First-principles data

Crystal; Case; Theory; max. atomic spin moment ms [μB]; observed
corundum V₂O₃; +0.75% biaxial strain in the (0001) plane; LDA; 0.898; unstrained V2O3 (R-3c): ordered moment 1.2 μB (for V)